Computed values

With HSE06, on the structure from r²SCAN+U, we obtain for CrTaO4 (space group Cmmm) a high-frequency dielectric constant ε_∞ of 5.06.